{"compound": "NdMnReO6", "space_group": "P21", "method": "r2SCAN", "remark": "4f moments left out", "net moment [μB/atom]": 0.00}
{"compound": "Li2MnCuP2", "space_group": "I-42d", "method": "r2SCAN", "net moment [μB/atom]": 0.67}
{"compound": "Th3P4-type Nd3Se4", "method": "r2SCAN+rVV10", "remark": "4f moments left out", "net moment [μB/atom]": 0.00}
{"compound": "bismuth trifluoride (BiF3)", "space_group": "P-3m1", "method": "r2SCAN", "net moment [μB/atom]": 0.00}
{"compound": "Pd2Be", "space_group": "I4/mmm", "method": "r2SCAN", "net moment [μB/atom]": 0.00}
{"compound": "KTaN2", "space_group": "P212121", "method": "r2SCAN+rVV10", "net moment [μB/atom]": 0.00}
{"compound": "Rb2CuAuF8", "space_group": "Fmmm", "method": "r2SCAN", "net moment [μB/atom]": 0.00}
{"compound": "BaPbMgF6", "space_group": "I4mm", "method": "r2SCAN", "net moment [μB/atom]": 0.00}